Calculated properties

We ran HSE06 on interstitial molybdenum (Mo_i) in monoclinic ordered Sc0.125Al0.875N (No. 8) (ordered phase of the alloy) (remark: a lower state may be missing; a further charge may be stable; this method missed its lab check) and found that its maximum stable charge state, q_max is 5 e and its lowest thermodynamically stable charge state is 0.00 e.